Computed values

## K2CaCdBi2 in P-4m2
HSE06 hybrid DFT results
volume: 37 Å^3/atom

## Au2CrO2 in P-3m1, +1% biaxial strain in the (0001) plane, other dimensions held
HSE06 hybrid DFT results
remark: doubtful
average DOS within approximately ±0.2 eV of the Fermi level: 0.238 states/eV per atom

## Pb3HfTi2O9 in P4mm
HISS results
calculated minimum vertical band gap: 4.254 eV
mh* (harmonic average over directions): 0.515 m0

## ZnAl2Te4 in P-42m
HSE06 hybrid DFT results
calculated minimum vertical band gap: 2.316 eV

## NaHgSbSe4 in I-4
HSE06 hybrid DFT results
calculated E_gap: 2.1 eV

## Pb3ZnS3Se in P3m1
LDA+SOC results
remark: doubtful: it includes the strain energy of another functional's geometry
heat of formation: -0.4 eV per atom

## As2SSe2 in Immm
DFT (PBEsol) results
crystal density: 5.269 g/cm3
⟨dNN⟩: 2.590 Å
a-axis lattice constant: 3.645 Å
cell parameter along the b axis: 5.373 Å
c lattice constant: 10.94 Å
avg. NN distance at the As site (6 neighbors): 2.626 Å

## Zn2Ga3AlO8 in R-3m, +3% biaxial strain in the (0001) plane
DFT (PBEsol) results
total (electronic + ionic) dielectric constant: 12

## SnSi11 in P-4m2, on the lattice of GeSi11
GFN1-xTB (tight binding) results
calculated minimum vertical band gap: 0.393 eV

## ZrS2 in R-3m, +1.5% biaxial strain in the (0001) plane
evGW0@r2SCAN results
calculated minimum vertical band gap: 2.684 eV

## TaCu2In in Fm-3m, +3% biaxial strain in the (110) plane
DFT (PBEsol) results
softest optical mode frequency at q = 0 (negative if unstable): 107.5 1/cm

## MgScZr in P3m1
HSE06 hybrid DFT results
remark: doubtful
mean Fermi speed: 2.255 10⁵ m/s

## LaYO3 in P3m1, -1.5% biaxial strain in the (0001) plane
r2SCAN meta-GGA results
softest optical mode frequency at q = 0 (negative if unstable): 119.8 1/cm
directionally averaged lattice thermal conductivity κL at 300 K: 5.262 W/(m·K)
κL perpendicular to c at 300 K: 5.276 W/(m·K)
lattice thermal conductivity in the c direction at 300 K: 5.234 W/(m·K)
lattice thermal conductivity (κxx + κyy + κzz)/3 at 300 K with one isotope per element: 5.263 W/(m·K)

## NbCrCo in Imma, at 6 GPa
r2SCAN meta-GGA results
remark: without LO-TO splitting
highest optical phonon frequency at Γ: 345 1/cm

## Be2Ge2P3Bi in C2
DD-r2SCANH results
calculated E_gap: 0.8 eV

## Zr2TiS3H3Cl3 in Cm
r2SCAN+D3(BJ)-ATM results
CBM effective mass: 1.71 m0